DFT results

1. fluorite TiO₂ (Fm3̄m): MS2 hole conductivity effective mass (directional harmonic mean) 0.576 m_e [lab value: TiO2 (anatase, I41/amd): hole mass 0.8 m_e (298 K)]
2. orthorhombic Ba₂SrTi₃O₉ (Cmmm), -0.5% biaxial strain in the (001) plane: DFT (PBEsol) volume 12.2 A^3/atom
3. trigonal CuInP₂Se₆ (P3̄1c), +1.5% biaxial strain in the (0001) plane: SevenNet-0+D3(BJ) (machine-learned potential) E_strained − E_unstrained 2.214 meV/atom, avg. in-plane stress (+ = tension) 1.037 GPa
4. hexagonal WMoS₂Se₂ (P6̄m2): optB88-vdW (remark: without LO-TO splitting) highest phonon wavenumber at q = 0 (without LO–TO splitting) 438 cm⁻¹